Calculated properties

With r²SCAN+rVV10, we obtain for sphalerite-type ZnO with Ce occupying 4.17% of the cation sublattice and compensating vacancies occupying 4.17% of it (stress-free, one quasi-random Zn44Ce2O48 cell) a Q$_{Bader}$(Zn), mean of 1.28 e, a Q$_{Bader}$(Ce), mean of 2.36 e and a Q$_{Bader}$(O), mean of -1.27 e.
Calculations on zinc blende Zn0.67Mg0.33O with uncompensated vacancies on 4.17% of the O sites (stress-free, one quasi-random Zn32Mg16O46 cell) with r²SCAN+rVV10 yield a Q$_{Bader}$(Zn), mean of 1.18 e, a Q$_{Bader}$(Mg), mean of 1.73 e and a Q$_{Bader}$(O), mean of -1.43 e.